At the DD-PBE0 level, O_i defect in amorphous In-Ga-Zn oxide, cation ratio In:Ga:Zn = 3:1:1 (mean over sites, Fermi level at the conduction band minimum, against ½O2) (remark: a learned potential made the glass; not checked against measurements, and a related check on crystals missed) shows an E^f (q = 0) of 0.81 eV and an E^f (q = -2) of -1.09 eV.
At the rev-vdW-DF2 level, Mo(NH)(OH)Cl* on the Mo/N-terminated β-Mo2N(001) surface (remark: this method missed its lab check) shows a ΔE_form, energy zero set by solid Mo and HCl, NH3, H2O and H2 gases of -2.96 eV.
At the r²SCAN+rVV10//rev-vdW-DF2 level, CCH2CH2CH(O)CHC adsorbed on W(110) (remark: the same calculation in rev-vdW-DF2 missed its lab check) shows a ΔEf (vs. CH4(g), H2O(g), H2(g)) of 3.29 eV.
According to optB88-vdW//rev-vdW-DF2, Ru(PhEt) adsorbed on Ru(10-15) (PhEt: ethylbenzene) (remark: the same calculation in rev-vdW-DF2 missed its lab check) has a formation energy (reference species: Ru(s), CH4(g), H2(g)) of 5.05 eV.
At the rev-vdW-DF2 level, the Si-terminated MoSi2(10-11) slab (hexagonal bulk structure) with PH adsorbed (remark: this method missed its lab check) shows a formation energy ΔEf with respect to gaseous PH3 and H2 of -1.05 eV.
According to r²SCAN+rVV10//rev-vdW-DF2, SiH2F on Si-terminated MnP-type RhSi(011), axes b < a < c (remark: the same calculation in rev-vdW-DF2 missed its lab check; some starts fell apart, so it may be short-lived) has a ΔEf (vs. HF(g), SiH4(g), H2(g)) of -2.52 eV.
At the HSE06 (relaxed in HSE06) level, a substitutional nitrogen impurity (N_O) in amorphous In-Ga-Zn-O of composition In:Ga:Zn = 1:4:1 (at an O site originally bonded to Ga at 1.82 Å, Zn at 1.96 Å, In at 2.08 Å, Fermi level at the conduction band minimum, against ½N2 and ½O2) (remark: a learned potential made the glass; not checked against measurements, and a related check on crystals missed; one site in one model) shows an E^f (q = +1) of 6.05 eV, an E^f (q = 0) of 4.54 eV and an E^f (q = -1) of 3.99 eV.
According to optB88-vdW//rev-vdW-DF2, atomic C adsorbed on Si-terminated C54-TiSi2(111) (remark: the same calculation in rev-vdW-DF2 missed its lab check; the surface itself rearranges) has a formation energy ΔEf with respect to gaseous CH4 and H2 of 1.49 eV.
According to RPBE//rev-vdW-DF2, Co(CH3CH(CH3)NC(CH3)NC(CH3)CH3) adsorbed on Co/Si-terminated CoSi(100) (remark: the same calculation in rev-vdW-DF2 missed its lab check) has a formation energy ΔEf with respect to solid cobalt and gaseous CH4, NH3 and H2 of 9.06 eV.
At the r²SCAN level, interstitial O in non-crystalline InGaZnO4 (at a site where it rests at charge 0 as a peroxide ion, with O bonded to Ga at 1.86 Å, and O bonded to Zn at 2.01 Å, In at 2.15 Å, Fermi level at the conduction band minimum, against ½O2) (remark: a learned potential made the glass; not checked against measurements, and a related check on crystals missed; one site in one model) shows an E^f (q = 0) of 0.65 eV and an E^f (q = -2) of -0.93 eV.
At the r²SCAN level, a-Ga-Zn-O (Ga:Zn = 1:1) containing an F_i defect (at a site where it rests at charge -1 as a fluoride ion, with F bonded to Zn at 1.87 Å, Zn at 2.02 Å, Fermi level at the conduction band minimum, against ½F2) (remark: a learned potential made the glass; not checked against measurements; one site in one model) shows an E^f (q = -1) of -3.98 eV.
At the HISS level, near-interface V_N in a SiO2/Si3N4 stack (5.0 Å into the amorphous Si3N4 from interface 2, at a site bonded to 3 Si, Fermi level at the VBM of amorphous Si3N4, against N2 molecules) (remark: one site in one model; not checked against measurements) shows a defect formation energy E_f for q = +1 of 1.30 eV, a defect formation energy E_f for q = 0 of 3.82 eV and a defect formation energy E_f for q = -1 of 5.26 eV.
At the RPBE//rev-vdW-DF2 level, MoCl(ads) on Cl-precovered Mo(321) with an Cl areal density of 7.2 × 10^14 cm⁻² (1.11 nm² cell) (remark: the same calculation in rev-vdW-DF2 missed its lab check on clean surfaces; the layer rearranges into a higher form than its reference, and a lower one may exist; an adsorbed state may be short-lived) shows a formation energy (reference species: Mo(s), HCl(g), H2(g)) of 0.72 eV and a coverage-induced change in adsorption energy from the clean surface (positive if weaker) of 2.16 eV.
According to DD-PBE0, interstitial O in amorphous In-Ga-Zn oxide (In:Ga:Zn = 10:1:1) (at a site where it rests at charge 0 as a peroxide ion, with O bonded to In at 2.24 Å, Ga at 2.26 Å, In at 2.27 Å, and O bonded to In at 2.14 Å, In at 2.29 Å, Fermi level at the conduction band minimum, against ½O2) (remark: a learned potential made the glass; not checked against measurements, and a related check on crystals missed; one site in one model) has an E^f (q = 0) of 0.97 eV and an E^f (q = -2) of -0.59 eV.
According to HISS, a Si vacancy near the interface of SiO2 on the polar faces of 4H-SiC (3.2 Å into the 4H-SiC from interface 1, the Si face, (0001), of 4H-SiC against SiO2, at a site bonded to 4 C, Fermi level at the VBM of 4H-SiC, against Si) (remark: one site in one model; the defect moves or rebonds away from this site; not checked against measurements) has a defect formation energy E_f for q = +2 of 4.50 eV, a defect formation energy E_f for q = +1 of 5.81 eV and a defect formation energy E_f for q = 0 of 8.54 eV.
At the rev-vdW-DF2 level, CH3C on the Si-terminated (110) surface of Mo3Si (remark: this method missed its lab check) shows a formation energy ΔEf with respect to gaseous CH4 and H2 of 1.80 eV.